Crystal & System & Method & Remark & Result \\
\hline
amorphous Al$_{2}$O$_{3}$ surface bearing 7.2 OH groups per nm² & reaction C3H4F3S* + H* → CF3C2H4SH at a full inhibitor layer of CF3C2H4SH (bound by CF3C2H4SH + OH* → C3H4SF3* + H2O; 2.7 per nm²), 1.11 nm² cell & transition-state theory on optB88-vdW//r2SCAN+rVV10 & r2SCAN+rVV10 missed its lab check on layers' densities and losses; one patch of a glass that a learned potential made; the loss may only thin the layer; the slab has a lower form & log10 of net reaction events per site per second at 150 °C, disregarding competing reactions 4.4; log10 of net reaction events per site per second at 250 °C, disregarding competing reactions 7.1; log10 of net reaction events per site per second at 350 °C, disregarding competing reactions 8.9; log10 of net reaction events per site per second at 450 °C, disregarding competing reactions 10.2 \\
isolated N⁰–Y⁰ atom pair & lowest electronic state found, relative to the separate atoms & scalar-relativistic r2SCAN & not checked against measurements & E$_{int}$ at R = 0.15 Å 9086.1 eV; E$_{int}$ at R = 0.2 Å 5303.6 eV; E$_{int}$ at R = 0.25 Å 3426.2 eV; E$_{int}$ at R = 0.3 Å 2275.1 eV; E$_{int}$ at R = 0.35 Å 1554.1 eV; E$_{int}$ at R = 0.4 Å 1093.9 eV \\
amorphous InGaZnO4 of low density (5.53 g/cm³) & Ga atom (with a share of the trapped electrons; neighbours O at 1.87, 1.92 and 1.93 Å; nearest metal Zn at 2.34 Å; 3.14 Å from the defect) at interstitial H (charge -1; as a hydroxyl; nearest metals In at 2.5 Å, Ga at 2.6 Å, In at 2.8 Å, In at 2.8 Å and Zn at 2.9 Å) & LAK ΔSCF on r2SCAN geometries & not checked against measurements; a learned potential made the glass; it may ionize in a larger cell; metals trap two of the electrons, and in HSE06 such forms are almost never as stable as charge +1; without the cell's charged background, about 0.2 eV higher per unit of positive charge & ΔBE(Ga 2p) relative to the Ga mean in the defect-free film -0.80 eV \\
a-SiO$_{2}$ surface, OH coverage 4.1 nm⁻² & etch step (*O)3Si(OH) + HF(g) → (*O)2SiF(OH) + *OH (HF breaking the Si-O back bond), at a site where one Si atom starts bonded to O at 1.60, O at 1.63, O at 1.64, O at 1.64 Å, 1.45 nm² cell & r2SCAN+rVV10 & one patch of a glass that a learned potential made; one site of one small amorphous model; the surface is metastable, as it has a lower form & Bader charge of the reacting O atom in the activated complex -1.58 e; Bader charge of the reacting Si atom in the activated complex 3.33 e; Bader charge of the reacting F atom in the activated complex -0.82 e; Bader charge of the reacting H atom in the activated complex 0.68 e \\
amorphous Ga2O3 & O atom (bonded to 4 Ga at 1.93 to 2.17 Å), defect-free, quenched sample 3 & r2SCAN with semicore states & such values missed their lab check; a learned potential made the glass & ¹⁷O QCC (C_Q) 3.41 MHz \\
polar orthorhombic (Pca21) HfO$_{2}$ with Ce on 9.38% of the cation sites & stress-free, one quasi-random Hf29Ce3O64 cell, uniform polarization reversal with oxygen crossing the cation planes, through Pbcm & HSE06 on r2SCAN+rVV10 geometries & - & calculated bandgap (at the transition state) 3.80 eV \\
hydrolytic cleavage of the silicon–oxygen bond of the low-k organosilicate model compound Si(CH$_{3}$)$_{3}$-OSiH$_{3}$ by H$_{3}$O⁺ in aqueous acid & 3 further explicit waters, etchant at 1 mol/L, direct path with no adduct & PBE0-D3(BJ)/SMD//B3LYP-D4 & this method missed its lab check; the change with temperature is unreliable; probably too high, as the hydronium must stay beside the bond & decadic logarithm of the Eyring–Polanyi rate per bond in s⁻¹ at 80 °C with etchant at 1 mol dm⁻³ -3.0; decadic logarithm of the Eyring–Polanyi rate per bond in s⁻¹ at 160 °C with etchant at 1 mol dm⁻³ -1.5 \\
gas-phase reaction SeHCl → Se + HCl & - & r2SCAN-D4//ωB97M-V & not checked against measurements; the products need a change of spin & enthalpy of activation at 298 K (one step) 193.4 kJ mol⁻¹ \\